Simulation summary

tetragonal Ir3Zn(1 0 0) surface (space group #139), 9.6 Å thick film by DFT (PBEsol) => surface energy σ 2.8 J m⁻²
tetragonal Cu2Hf2Pd(1 0 0) surface (space group #127), 10.2 Å thick film by r2SCAN meta-GGA => surface energy σ 2.0 J m⁻²